DFT results

Compound  Symmetry  System  Theory  Remark  Energy cost of the most favourable interchange of two atoms of different species [eV]
Zr<sub>5</sub>Ni<sub>6</sub>Sn<sub>5</sub>  I-4m2  elements: metals  r²SCAN  another defect is cheaper  3.18
NdMg<sub>2</sub>Ni<sub>9</sub>  R-3m  -  r²SCAN  -  0.86
Fe<sub>2</sub>Co<sub>3</sub>Al  P-3m1  elements: metals  r²SCAN  -  0.16
CaIr<sub>2</sub>B<sub>2</sub>  Fddd  elements: metals  r²SCAN+rVV10  -  3.64